DFT results

- wurtzite Al0.67Sc0.33N co-doped with Ca on 4.17% of cation sites and O on 4.17% of anion sites, fully relaxed, single Al30Sc16Ca2N46O2 SQS: PBEsol (remark: not checked against measurements) a lattice parameter 3.311 Å, c-axis length 4.920 Å
- HCHO on Ni-terminated delta-Ni2Si(100) (axes b < a < c): optB88-vdW//rev-vdW-DF2 (remark: the same calculation in rev-vdW-DF2 missed its lab check) ΔE_ads (negative for stable adsorption) -1.09 eV, formation energy E_f with respect to gaseous CH4, H2O and H2 1.17 eV
- a-GaZnO (Ga:Zn = 1:2), O atom (bonded to 2 Ga and 1 Zn; 2.23 Å from the defect) at interstitial H (charge +1; as a hydroxyl; nearest metals Zn at 2.5 Å, Zn at 2.5 Å, Zn at 2.5 Å, Zn at 2.9 Å and Ga at 2.9 Å): r2SCAN (remark: such values missed their lab check; a learned potential made the glass) ¹⁷O NMR quadrupolar coupling parameter C_Q 4.43 MHz, electric-field-gradient (EFG) asymmetry η 0.43
- 1H-TaS2 monolayer, free-standing, with one top-side S point vacancy and one Ca atom, at the first-order saddle point of the penetration path: rev-vdW-DF2 energy required to deform the sheet 5.10 eV
- amorphous InGaZnO_x (In/Ga/Zn molar ratio 1/3/6), O atom (of a hydroxyl; neighbours Zn at 1.94 Å (which has 4 O), Zn at 2.07 Å (3 O), Ga at 2.34 Å (5 O); H at 0.979 Å; 0.98 Å from the defect) at interstitial H (charge -1; as a hydroxyl; nearest metals Zn at 2.4 Å, Zn at 2.5 Å, Ga at 2.8 Å, Ga at 2.9 Å and Zn at 2.9 Å): HSE06 on r2SCAN geometries (remark: such values missed their lab check; a learned potential made the glass; it may ionize in a larger cell; metals trap two of the electrons, and in HSE06 such forms are almost never as stable as charge +1) ¹⁷O NMR quadrupolar coupling parameter C_Q -5.32 MHz, electric-field-gradient (EFG) asymmetry η 0.52
- C diffusion along the coincidence interface of Rh(111) with O-terminated α-quartz SiO2(0001), 13:4 lattice match, 13.9° rotation, strains of -1.5% and -1.5% in SiO2: RPBE (remark: the same calculation in r2SCAN missed its lab check; an idealized interface) segregation energy from the Rh lattice interior, most stable bulk site as reference (negative = stable segregation) -0.87 eV
- α-cristobalite SiO2(101) surface with a single-silanol density of 4.9 nm⁻², reaction O-Sn(NMe2)3* → O-SnH(NMe2)2* + MeN=CH2 (β-hydride elimination; following O-H* + Sn(NMe2)4 → O-Sn(NMe2)3* + HNMe2; the grafted Sn is bonded to one O of the surface), cell cross-section 1.63 nm² parallel to the surface: rev-vdW-DF2//r2SCAN+rVV10 (remark: not checked against measurements) overall reaction energy to separated products, best site found 1.21 eV
- GaSe-like AlS monolayer supported by a monolayer of polar α-phase In2Se3, 2×2 on √3×√3 cells, rotated by 30°, the polar layer strained to fit, the polar layer's dipole away from GaSe-type AlS, which lies on its sixfold side: optB86b-vdW (remark: not checked against measurements) interlayer binding energy Eb 16.25 meV Å⁻², interlayer separation measured between the facing planes of atoms 3.360 Å, electrostatic potential difference (top vacuum minus bottom vacuum) -1.009 V
- non-crystalline Si3N4 with 4.3 surface NH2 and 4.3 surface NH per square nanometer, MoO2Cl2 adsorbed on a full inhibitor layer of HCOOH (bound by HCOOH + NH2* → CHO2* + NH3; 4.3 per nm²), less one molecule per cell,, cell footprint 1.16 nm²: ωB97M-V//r2SCAN+rVV10 (remark: not checked against measurements; one patch of a glass that a learned potential made; the slab has a lower form) energy change on adsorption of the intact molecule (negative if bound) -1.25 eV
- zircon (ZrSiO4), N_O center, charge -1, atom: Si with 3 O at 1.64 to 1.65 Å and 1 N at 1.65 Å, 1.7 Å from the defect: PBEsol ΔSCF on r2SCAN geometries (remark: such values missed their lab check; the frozen core may make Si's shifts 10 to 20% too large) Si 2p core-level binding energy shift from the defect-free crystal -1.07 eV
- RuAl (space group No. 221), unsupported 2.95-nm-thick nanosheet with (110) faces, made, 14 layers of atoms, upper face decorated with ordered fluorine adatoms at an areal density of 7.9 nm⁻²: r2SCAN (remark: magnetic here, unlike the bulk, perhaps spuriously) perpendicular offset Δz of F above the highest-lying atom of the film 1.28 Å, smallest F adatom–Al nearest-neighbour separation 1.97 Å
- an isolated pair of neutral Y and Sb atoms, lowest electronic state found, relative to the separate atoms: scalar-relativistic ωB97M-V (remark: not checked against measurements) interatomic potential at 2.2 Å 0.057 eV, interatomic potential at 2.4 Å -1.451 eV
- AlAs, Sb_Al center, q = +2, no scattering by free electrons or holes: HSE06 (partly with r2SCAN force constants) + T-matrix and Boltzmann transport (remark: the same calculation in r2SCAN missed its lab check on dopants that give free carriers; the defect's scattering is probably a little low; from a small supercell, whose images affect the defect strongly) defect density required to reduce the lattice thermal conductivity by 10% at room temperature 3.3e+18 cm⁻³, defect density required to reduce the lattice thermal conductivity by 50% at room temperature 4.4e+19 cm⁻³
- layered hexagonal (held flat) Al0.75Sc0.25N with Y on 16.7% of the cation sites, clamped to the wurtzite phase's (0001) plane at +3% biaxial strain, one quasi-random Al28Sc12Y8N48 cell: LDA (remark: not checked against measurements) a lattice parameter 3.435 Å, c-axis length 4.433 Å
- aqueous cleavage of the Si-Cl bond of Si(OSiH3)(OH)2-Cl (a cluster model of SiO2 with leftover Cl) by F⁻, 3 additional explicit water molecules, 1 M etchant, associative mechanism: PBE0-D3(BJ)/SMD//B3LYP-D4 (remark: this method missed its lab check) ΔG(separated reactants → reactant complex) at 25 °C 2.0 kJ/mol, ΔG_TS1 relative to the sum of the isolated reactants (Si–F bond making, T = 25 °C) 30.6 kJ/mol, ΔG of the adduct intermediate with respect to the separate reactants at 25 °C -1.8 kJ/mol, G(TS2) − G(separated reactants) for the Si–Cl bond-breaking step at 25 °C -0.4 kJ/mol, ΔG of the product complex vs. separated reactants (25 °C) -67.3 kJ/mol
- a shorted capacitor of wurtzite ZnO (0001) between Au(111) electrodes, 8 cation planes thick, fcc Au strained to fit the film, abrupt single-domain model: r2SCAN+rVV10 (remark: this method missed its lab check; an electrode reconstructed; carriers spilled into the film in r2SCAN+rVV10, so barriers and fields reflect a pinned band edge, not the interface; includes any change in the interface's bonding) n-type Schottky barrier for P away from the electrode relative to P toward it 0.59 eV, change in electron barrier height on polarisation reversal (away from the electrode minus towards it, rescaled to a thick film) 0.61 eV, effective screening length λ_eff 0.032 Å